| formula | symmetry | case | functional | remark | result |
|---|---|---|---|---|---|
| zinc-blende GaP | F-43m | Si on Ga's site next to a vacancy of Ga, charge +1, spin 3/2, about Cs symmetry, nucleus: P with 4 Ga at 2.36 to 2.37 Å, 3.79 Å from the atom with the most spin | r2SCAN on HSE06 geometries | the ground state is unsure | Voronoi spin population of the atom 0.050 electrons |
| pre-reactive complex in the gas-phase reaction of AlH(CH₃)₂ with (CH₃)₃CNH₂ forming Al((CH₃)₃CNH)(CH₃)₂ and H₂ | - | singlet state | ωB97M-V//ωB97X-D3(BJ) | not checked against measurements | ΔH(298 K) relative to separated reactants -116.0 kJ/mol |
| an O vacancy near the interface of amorphous HfO2 on amorphous SiO2 | - | 2.0 Å into the amorphous HfO2 from interface 1 | HISS | one site in one model; the defect moves or rebonds away from this site; a lower structure may be missing; the same calculation in HSE06 missed its lab check | thermodynamic transition level ε(+2/0) relative to the valence band maximum of amorphous HfO₂ 4.68 eV |
| aqueous cleavage of the Si-O bond of Si(OH)3-OAl(OH)3⁻ (a cluster model of a silicate of Al) by acid hydrolysis with H3O⁺ | - | 3 extra explicit H2O, [etchant] = 1 M, associative pathway | LC-ωPBE-D3(BJ)/SMD//B3LYP-D4 | this method missed its lab check; the change with temperature is unreliable; the metal has fewer neighbors than in many solids, so may react far more easily than its film; the metal may hold too few waters; forms with a further bridge, which can be much lower, were left out | log10 of the Eyring rate constant per bond (s⁻¹) at 80 °C and 1 M etchant 0.6 |
| HF-adsorbed rutile SnO₂(110) (surface density 2.3 HF nm⁻², no preadsorbed species) | - | 1.29 nm² surface cell | r2SCAN+rVV10 | sensitive to the slab's thickness | Q_Bader (mean) of added F bound to 1 Sn -0.75 e; d_F-Sn (avg.), added F bound to 1 Sn 1.957 Å |
| bare In0.5Ga0.5As(110) | - | N atom (bonded to 2 C and Si, and to In of the surface) of intact adsorbed SiMe3(NMe2), coverage 0.69 per nm² | PBEsol ΔSCF on r2SCAN+rVV10 geometries | not checked against measurements; the alloy is an ordered stand-in | binding-energy offset of the N 1s XPS peak from that of N bonded to 2 C and one Si in gas-phase N-(trimethylsilyl)dimethylamine 0.31 eV |
| diamond cubic Si | Fd-3m | Ga on Si's site next to interstitial Cr, charge 0, spin 5/2, about C3v symmetry, nucleus: Si with 4 Si at 2.32 to 2.42 Å and 1 Cr at 2.50 Å, 2.5 Å from the atom with the most spin, mean of 3 alike | r2SCAN on HSE06 geometries | the isotropic part lacks core polarization | ²⁹Si isotropic hf coupling (Axx + Ayy + Azz)/3 7.97 MHz; ²⁹Si dipolar hyperfine coupling T (A∥ = a_iso + 2T) 0.85 MHz |
| β-silicon nitride | - | pair made of a H interstitial and O on the N site (Hᵢ–O(N)), at the N site with 3 Si neighbors (average distance 1.74 Å), spin moment 1 μB in the -1 charge state and 0 μB in the -2 charge state, with the -1 charge state in a metastable structure | DD-r2SCAN | one charge is never the lowest (negative U); it has rearranged away from the named sites; the pair isn't bound at some charges | (−/2−) double acceptor level above the valence band 4.65 eV; (−/2−) double acceptor level below the conduction band 2.31 eV |
| cubic diamond (carbon) | - | pair made of a substitutional N atom and a substitutional Be atom (NC–BeC), charge 0, spin 1/2, about Cs symmetry, nucleus: N with 3 C at 1.50 to 1.51 Å and 1 Be at 1.62 Å, part of the defect, 2.75 Å from the atom with the most spin | r2SCAN on HSE06 geometries | in a test radical the isotropic part was over 25% off the all-electron value | ¹⁴N isotropic hyperfine coupling constant -0.65 MHz; ¹⁴N anisotropic hyperfine constant b (A∥ = a + 2b) 0.34 MHz |
| amorphous InGaZnO_x (In/Ga/Zn molar ratio 5/1/3) | - | In atom (with a share of the trapped electrons; neighbours O at 2.12, 2.14, 2.31 and 2.56 Å; nearest metal In at 2.83 Å; 1.66 Å from the defect) at an O vacancy holding one H (charge -1; as H on metal; the missing O was bonded to 2 In and 2 Zn; nearest metals In at 1.7 Å, In at 2.0 Å, Zn at 2.3 Å, Zn at 2.9 Å and Ga at 3.6 Å) | HSE06 ΔSCF on r2SCAN geometries | not checked against measurements; a learned potential made the glass; it may ionize in a larger cell; metals trap two of the electrons, and in HSE06 such forms are almost never as stable as charge +1; without the cell's charged background, about 0.2 eV higher per unit of positive charge | In 3d BE shift vs. mean In BE of the defect-free film -0.15 eV |
| O vacancy near the interface of a nitrided SiO₂ film on Si(001) | - | 2-coordinated site (all Si) in amorphous SiO₂, 1.1 Å away from interface 1 | r2SCAN | one site in one model; one charge is only metastable; the same calculation in HSE06 missed its lab check | energy of the +2/+1 charge transition level above the valence-band maximum of silicon -0.59 eV; energy of the +2/0 charge transition level above the valence-band maximum of silicon -1.59 eV; energy of the +1/0 charge transition level above the valence-band maximum of silicon -2.60 eV |
| the aqueous cleavage of the Si-N bond of SiF3-N(CH3)2 (a cluster model of SiCN) by water | - | 3 further explicit waters, in pure water, an alternative to the lowest path found, associative path | ωB97M-V/SMD//B3LYP-D4 | this method missed its lab check; a structure keeps a stray imaginary mode; ωB97M-V's Si-N barriers are far below those from measured etch rates | largest free energy barrier at 25 °C measured from the reactants or any preceding minimum 50.2 kJ/mol |
| zinc-blende gallium arsenide | F4̄3m, #216 | pair made of Sn on the Ga site and Mg on the Ga site (SnGa–MgGa), lowest formation energy configuration for each q | HSE06 | - | relaxation volume in charge state 0 17.8 Å3; lower bound over defect orientations of the formation energy change per unit tensile biaxial strain in the (001) plane, defect charge 0 -93 meV/%; (dE_f/dε_∥)_max over orientations, (001) biaxial strain, tension positive, q = 0 -89 meV/%; minimum ∂E_form/∂ε over orientations, uniaxial tension along [110] with lateral relaxation, charge state 0 -47 meV/%; highest slope of formation energy vs. tensile strain among defect orientations, uniaxial stress along [110], charge 0 -41 meV/% |
| reaction Mo(CH2CHCH2)Cp(CO)2* → Mo(CH2CHCH2)(CO)2* + (Cp)* on Mo(321) precovered with 1.8 (Cp) per nm² | - | surface cell area 1.67 nm² | RPBE//rev-vdW-DF2 | the barrier may be far too high, as the path may not begin at the reactant's lowest pose; a lower path, on which other bonds change too, may exist; the clean surface was searched harder than the layer; only an estimate, as no saddle converged | difference in gas-referenced transition-state energy between the covered and clean surfaces (covered − clean) 5.49 eV |
| amorphous InGaZnO_x (In/Ga/Zn molar ratio 2/3/1) | - | O atom (bonded to 2 In and 1 Ga; 3.84 Å from the defect) at interstitial H (charge -1; as H on metal; nearest metals In at 1.7 Å, In at 3.0 Å, Ga at 3.1 Å, Ga at 3.3 Å and Ga at 3.6 Å) | r2SCAN | such values missed their lab check; a learned potential made the glass; usually not the lowest form at this charge | ¹⁷O C_Q 4.81 MHz; quadrupolar asymmetry parameter ηQ 0.44 |
| hydrogenated amorphous silicon, with 10% H (modelled as H12Si108) | - | reaction Si-H + NH3 → Si-NH2 + H2 of one molecule with one Si-H bond, at one 1.5 Å bond picked for a low transition state, with the attacked Si bonded to H at 1.50, Si at 2.35, Si at 2.36 and Si at 2.38 Å, and the leaving H to 1 Si | transition-state theory on r2SCAN+rVV10 | not checked against measurements; a learned potential made the glass; other bonds change too; some cells of the glass have a lower form; may be several orders of magnitude too high; the highest of 2 saddles; rough, as the saddle's unstable mode wasn't resolved; no tunnelling or back reaction | log10 of the reaction rate per bond in s⁻¹ at 25 °C, in equilibrium with the gas at 1 bar -20.6 |